Calculations on Mo4S7Se (Cm, No. 8) with LDA (remark: doubtful) yield a me* of 0.63 m_e.
With PBEsol, we obtain for Bi2FeAlO6 (R3, No. 146) ([1-100]–[0001] shear strain: +4.5%) (remark: doubtful) a me* of 5.49 m_e.
With PBEsol, we obtain for CaVAsO6 (Cm) (remark: doubtful) a me* of 4.41 m_e.
Calculations on Li2TaNbO6 (R3, No. 146) with PBE (remark: doubtful) yield a me* of 1.26 m_e.
With PBEsol, we obtain for Na2TaNbO6 (P4/mmm, No. 123) ([001]–[100] shear strain: +1.12%) (remark: doubtful) a me* of 0.40 m_e.
With PBEsol, we obtain for monoclinic HfO2 (P21/c) (at 5 GPa) a me* of 1.21 m_e.
Calculations on a sheet of WMo2S6 (+3.6% biaxial strain in its plane) with TPSS yield a me* of 0.35 m_e.
With r2SCAN, we obtain for Li2NbBiO6 (R3, No. 146) a me* of 0.68 m_e.
With r2SCAN, we obtain for LaScAl2O6 (P4/nbm, No. 125) a me* of 0.83 m_e.
With PBEsol, we obtain for InScO3 (P3m1, No. 156) a me* of 0.34 m_e.
Calculations on Pb2ZrTiO6 (Pmm2, No. 25) (input geometry: Pmm2, No. 25) with PBE (remark: doubtful) yield a me* of 1.15 m_e.
Calculations on ilmenite-type MgSiO3 (external pressure of 2.5 GPa) with PBE+D3 yield a me* of 0.39 m_e.
With PBE, we obtain for cubic ZrO2 (Fm-3m, No. 225) a me* of 0.81 m_e.
With PBE, we obtain for SnGeSi2O8 (Imm2) (at 15 GPa) a me* of 0.34 m_e.
With LDA, we obtain for cubic CsPbBr3 a me* of 0.18 m_e.
With GFN1-xTB (tight binding), we obtain for MoWSe4 (P-3m1, No. 164) (uniaxial [11-20] strain of -1.2%) (remark: doubtful) a me* of 1.07 m_e.